First-principles data

amorphous Al2O3 on amorphous In3GaZn2O8, In atom (bonded to 1 H at 2.05 Å and 5 O at 2.09 to 2.30 Å; bonded to the added H; 1.1 Å into the amorphous In3GaZn2O8 from the interface) at an O vacancy with added H (charge +1; 0.8 Å into the amorphous In3GaZn2O8 from the interface) in a stack
functional: HSE06 ΔSCF
remark: atoms' shifts narrowly missed their lab check; one small model of the interface
core-level In 3d binding-energy shift (relative to the mean line inside the amorphous In3GaZn2O8 without the defect): 0.78 eV

interstitial H near the Al2O3–InAs(001) interface (In-terminated InAs), 0.1 Å into the amorphous Al2O3 from interface 2, the lower cation-terminated (001) face of InAs against Al2O3, bonded to 1 O at charge +1, bonded to 1 O at charge -1
functional: DFT (r2SCAN)
remark: one site in one model; one charge is only metastable; includes a wider rearrangement of the stack; the H stays a proton, with its electrons on the stack's own atoms; a charge may be bound only by the small cell; an unsure charge correction; the same calculation in HSE06 missed its lab check
transition level above valence band of InAs (+1/0): 0.25 eV
transition level above valence band of InAs (0/-1): 0.56 eV

ZrSiO4 in I41/amd, La_Zr, charge +1, spin 1, about C1 symmetry, nucleus: O with 1 Si at 1.66 Å and 2 Zr at 2.20 to 2.30 Å, 2.26 Å from the atom with the most spin
functional: hybrid DFT (HSE06)
remark: the defect's images may have set the spin's place
isotropic ¹⁷O hyperfine coupling a: -27.0 MHz
axial ¹⁷O hyperfine coupling b (A∥ = a + 2b): -28.7 MHz
net spin on the atom (in its Voronoi cell): 0.344 electrons
net s spin on the atom (in its PAW sphere): 0.009 electrons
net p spin on the atom (in its PAW sphere): 0.298 electrons

zero-bias MIM junction of FE ZrO2(111) (Pca2_1) with Ru(0001) on both sides, 6 cation planes thick, hcp Ru strained to fit the film, abrupt single-domain model, polarization counted from cubic fluorite, with 1/2 O removed and 1/2 N added for each outermost cation at its top interface, polarized away from the top interface
functional: r2SCAN+rVV10
remark: not checked against measurements
out-of-plane electric field in the film (negative if it opposes the polarization): 2.2 MV/cm

MoN in Pnma, dissolved Li, rich limits set by the pure elements or spontaneous vacancies, ignoring other compounds
functional: RPBE on r2SCAN geometries
remark: the same calculation in r2SCAN missed its lab check; the perfect host can distort, which makes this less sure; this route is in doubt
equilibrium activation energy of diffusion by Mo vacancies, from its most stable site (Mo-rich): 2.98 eV
equilibrium activation energy of diffusion by Mo vacancies, from its most stable site (N-rich): 2.54 eV

gaseous Mg(OEt), name: ethoxomagnesium
functional: binary-encounter-Bethe (BEB) theory on G0W0 levels//ωB97X-D3(BJ)
remark: this method missed its lab check
peak total electron-impact ionization cross section: 11.4 Å²

InCl3···PH3 precursor complex on the gas-phase protolysis pathway to In(PH2)Cl2 + HCl, multiplicity: singlet
functional: PW6B95-D3(BJ)//ωB97X-D3(BJ)
remark: not checked against measurements
enthalpy at 298 K relative to the separated reactants: -62.3 kJ/mol

amorphous In-Ga-Zn oxide (In:Ga:Zn = 1:4:1), Ga atom (bonded to 4 O; to 5 O without the defect; 2.79 Å from the defect) at interstitial H (charge -1; as a hydroxyl; nearest metals Ga at 2.2 Å, Ga at 2.7 Å, Ga at 2.7 Å, Ga at 2.8 Å and In at 3.0 Å)
functional: DFT (r2SCAN)
remark: not checked against measurements; a learned potential made the glass; metals trap two of the electrons, and in HSE06 such forms are almost never as stable as charge +1; includes a lasting rearrangement of the glass; without the cell's charged background, about 0.2 eV higher per unit of positive charge; with the core hole its sign may differ
initial-state Ga 1s binding-energy shift (relative to its element's mean in the defect-free film): -0.07 eV
initial-state Ga 1s binding-energy shift (relative to the same atom without the defect): 0.07 eV

the reaction Hf(N(CH3)2)2Cp(NH)* → Hf(N(CH3)2)Cp(NH)* + N(CH3)2* on Hf/N-terminated HfN(100)
functional: harmonic transition-state theory on r2SCAN+rVV10//rev-vdW-DF2
remark: the same calculation in rev-vdW-DF2 missed its lab check on barriers
log10 of the forward rate constant in s⁻¹ (200 °C): 8.2
log10 of the forward rate constant in s⁻¹ (300 °C): 9.1
log10 of the forward rate constant in s⁻¹ (400 °C): 9.8
log10 of the backward rate constant in s⁻¹ (300 °C, per site at unit coverages): 5.0

IrO2 in P42/mnm, B hopping between interstitial positions, parallel to [001], where diffusion is fastest
functional: r2SCAN + harmonic transition-state theory
remark: not checked against measurements; most of the impurity would be trapped at vacancies, so a measured diffusivity would be lower
log10 of the diffusivity in m²/s (100 °C): -27.0
log10 of the diffusivity in m²/s (400 °C): -17.7
log10 of the diffusivity in m²/s (800 °C): -13.3
activation energy of diffusion (Arrhenius slope at 400 °C): 1.55 eV
log10 of the diffusion prefactor D0 in m²/s (400 °C): -6.0

the second transition state in the aqueous cleavage of the Ge-O bond of Ge(SiH3)3-OH (a cluster model of SiGe) by HF with H3O⁺, 3 further explicit waters, etchant at 1 mol/L, its parts already together, associative path; at this point: H transfer
functional: B3LYP-D4/C-PCM
Ge-O distance (bond to the leaving group): 2.509 Å
magnitude of the imaginary frequency: 260 cm-1

amorphous In-Ga oxide (In:Ga = 1:1), O atom (bonded to 3 Ga; 3.76 Å from the defect) at an O vacancy holding one H (charge +1; as H on metal; the missing O was bonded to 1 In and 2 Ga; nearest metals Ga at 1.9 Å, In at 2.3 Å, Ga at 2.8 Å, In at 3.5 Å and In at 3.6 Å)
functional: DFT (r2SCAN)
remark: such values missed their lab check; a learned potential made the glass
quadrupole coupling C_Q of ¹⁷O: 4.92 MHz
field-gradient asymmetry η: 0.65

amorphous In-Ga-Zn oxide (In:Ga:Zn = 2:1:3), O atom (bonded to 3 In and 1 Zn; 3.75 Å from the defect) at interstitial H (charge -1; as a hydroxyl; nearest metals Zn at 2.4 Å, Ga at 2.4 Å, In at 2.6 Å, In at 2.8 Å and Zn at 3.0 Å)
functional: HSE06 on r2SCAN geometries
remark: such values missed their lab check; a learned potential made the glass; metals trap two of the electrons, and in HSE06 such forms are almost never as stable as charge +1
quadrupole coupling C_Q of ¹⁷O: 2.65 MHz

amorphous In-Ga-Zn oxide (In:Ga:Zn = 5:1:6), O atom (bonded to 2 In and 1 Zn at 1.94 to 2.15 Å), defect-free, quenched sample 7
functional: DFT (r2SCAN)
remark: such values missed their lab check; a learned potential made the glass
quadrupole coupling C_Q of ¹⁷O: 4.56 MHz
field-gradient asymmetry η: 0.48

reaction of gaseous Ni(PF3)4 with 1/2 equivalents of gaseous [AlCl3]2 and 3/2 equivalents of gaseous H2 to give solid NiAl, 4 PF3(g) and 3 HCl(g)
functional: optB88-vdW//rev-vdW-DF2
remark: this method missed its lab check, putting depositions too far uphill
reaction free energy with each gas at 1 bar (300 °C): 0.59 eV
reaction free energy with each gas at 1 bar (400 °C): -0.03 eV

single adatom of In at a step of type A (square microfacet) on Ru(0001)
functional: r2SCAN+rVV10
remark: this method missed its lab check on barriers; the slab's magnetism may be an artefact
hopping barrier on the upper terrace: 0.092 eV
hopping barrier along the step's foot: 0.406 eV
barrier for descending the step by a hop, from its upper edge: 0.161 eV
Ehrlich-Schwoebel barrier by a hop (descent saddle less terrace saddle): 0.309 eV